Simulation summary

a-InGaZnO₄ (cooling rate 3 K/ps), O atom (neighbours Ga at 1.84 Å (which has 4 O), Ga at 1.88 Å (4 O), In at 2.09 Å (6 O)), quenched sample no. 7, free of defects; DFT (r2SCAN) (remark: not checked against measurements; a learned potential made the glass); initial-state O 1s binding energy relative to the average for oxygen in the defect-free film 0.05 eV